[r2SCAN+rVV10] CoNb2S6 (space group P-1, triclinic), at 600 kelvin: lattice thermal conductivity κL of an individual 100 nm crystallite along the a axis = 1.0 W/mK, κL ∥ b (within one 100 nm grain) = 7.1 W/mK, grain-interior phonon thermal conductivity parallel to c at 100 nm grain size = 3.2 W/mK
[r2SCAN + SOC] AlAuS2 (space group R-3m, rhombohedral), holes in the valence band: Seebeck coefficient S at T = 300 K and doping concentration 1e+18 cm⁻³ = 639 uV/K, Seebeck coefficient S at T = 300 K and doping concentration 1e+19 cm⁻³ = 441 uV/K, Seebeck coefficient S at T = 300 K and doping concentration 1e+20 cm⁻³ = 248 uV/K, Seebeck coefficient S at T = 300 K and doping concentration 1e+21 cm⁻³ = 96 uV/K
[r2SCAN+U and HSE06] ZnMnO2 (space group I-42d): frequency of the strongest IR mode = 391 cm⁻¹, integrated intensity of the strongest infrared absorption band = 1374 km/mol, total integrated IR intensity = 2028 km/mol, highest LO frequency of the IR-active modes = 575 cm⁻¹
[r2SCAN+rVV10] AgBaSeTe2Y (space group Cmcm, orthorhombic), at 300 kelvin: median phonon MFP for thermal transport = 28 nm, κ-weighted median phonon speed = 1.7 km s⁻¹, median relaxation time τ of the heat carriers = 16 ps